Computed values

crystal	symmetry	case	theory	result
Ti3Nb3Al2C4	P3m1	+2% uniaxial strain along [11-20], other dimensions held	PBE	D(E) averaged from about 0.4 eV below to about 0.4 eV above EF 0.329 states/eV per atom
Nb₂S₃Te	Imm2	-	optB88-vdW	D(E) averaged from about 0.4 eV below to about 0.4 eV above EF 0.691 states/eV per atom
ZrMnCu₂	P4mm	on the lattice of ZrTiCu2	LDA	D(E) averaged from about 0.4 eV below to about 0.4 eV above EF 1.027 states/eV per atom; spin polarisation of the electronic states near the Fermi level -25.31 %; largest atomic spin magnetic moment 3.354 Bohr magnetons
Pt₄Ni₄GeSi₇	Pm	-3.6% biaxial strain in the (001) plane	PBEsol	D(E) averaged from about 0.4 eV below to about 0.4 eV above EF 0.305 states/eV per atom; energy relative to the unstrained structure 39.67 meV atom⁻¹; average of the two in-plane principal stresses (tension taken as positive) -13.32 GPa